Zn$_3$Fe$_3$(AsO$_4$)$_4$ (P2$_1$/c)
functional: r²SCAN+U shifted to the HSE06 gap
static refractive index n(0): 1.84
electronic part of the relative permittivity (ε$_{el}$): 3.39
n at 589 nm: 1.88
optical birefringence (λ → ∞): 0.033
birefringence at 589 nm: 0.036
direct absorption onset at α = 1 μm⁻¹: 3.90 eV

K$_2$CeScTe$_4$ (P2/m)
functional: r²SCAN+rVV10 shifted to the HSE06 gap
static refractive index n(0): 2.42
electronic part of the relative permittivity (ε$_{el}$): 5.87
n at 589 nm: 2.64
optical birefringence (λ → ∞): 0.186
birefringence at 589 nm: 0.293
direct absorption onset at α = 1 μm⁻¹: 2.93 eV

C$_{32}$H$_{28}$F$_6$N$_8$O$_4$Zn (P$\bar{1}$)
functional: r²SCAN+rVV10 shifted to the HSE06 gap
static refractive index n(0): 1.68
electronic part of the relative permittivity (ε$_{el}$): 2.84
n at 589 nm: 1.71
optical birefringence (λ → ∞): 0.083
birefringence at 589 nm: 0.093
reciprocal dispersive power: 32

RuSe$_2$ (C2/m)
functional: r²SCAN+rVV10 shifted to the HSE06 gap
static refractive index n(0): 4.07
electronic part of the relative permittivity (ε$_{el}$): 16.6
n at 589 nm: 4.07
optical birefringence (λ → ∞): 0.766
birefringence at 589 nm: 1.299
direct absorption onset at α = 1 μm⁻¹: 1.01 eV